- Cu [No. 225], interstitial H paired with Ta substituting for Cu, supercell, N_sites = 108: r2SCAN meta-GGA (remark: not checked against measurements; only an order of magnitude, with no vibrational entropy) log10 of the equilibrium pairing constant (the pairs' concentration over the product of the lone atoms', all per host atom, in dilute solution at 100 °C) 2.0, log10 of the equilibrium pairing constant (the pairs' concentration over the product of the lone atoms', all per host atom, in dilute solution at 400 °C) 1.8